Simulation summary

- Mg2GeSiN4 [No. 31], Mn at the Ge position (Mn_{Ge}): r²SCAN, against HSE06's band edges donor ionization energy 2.41 eV, acceptor level position above E_v 2.40 eV, depth of the deepest CTL from the closest band edge 1.57 eV
- Cu3PSe2S2 [Pmn21], Mn on Cu's site: r²SCAN, against HSE06's band edges donor ionization energy 0.48 eV, acceptor level position above E_v 1.29 eV, depth of the deepest CTL from the closest band edge 0.48 eV
- silver cadmium tin telluride Ag2CdSnTe4 [No. 121], interstitial Al (Al_{i}): a hydrogen-like model (on r²SCAN's band mass) (remark: a hydrogen-like estimate) donor ionization energy 0.01 eV
- zinc-blende cadmium telluride, interstitial Cl (Cl_{i}): r²SCAN, against HSE06's band edges donor ionization energy 0.84 eV, acceptor level position above E_v 0.67 eV, depth of the deepest CTL from the closest band edge 0.67 eV
- GaGe2Sb [No. 122], interstitial Cl (Cl_{i}): a hydrogen-like model (on r²SCAN+rVV10's band mass) (remark: a hydrogen-like estimate) donor ionization energy 0.00 eV, depth of the deepest CTL from the closest band edge 0.00 eV
- alpha-quartz silica, interstitial F (F_{i}): r²SCAN, against HSE06's band edges donor ionization energy 6.51 eV, acceptor level position above E_v 2.15 eV, depth of the deepest CTL from the closest band edge 2.15 eV
- Ag2HgSiTe2Se2 [No. 5], interstitial Li (Li_{i}): a hydrogen-like model (on r²SCAN+rVV10's band mass) (remark: a hydrogen-like estimate) donor ionization energy 0.01 eV, depth of the deepest CTL from the closest band edge 0.01 eV
- wurtzite GaN [P63mc], Cu on Ga's site: r²SCAN, against HSE06's band edges donor ionization energy 2.57 eV, acceptor level position above E_v 1.55 eV, depth of the deepest CTL from the closest band edge 1.55 eV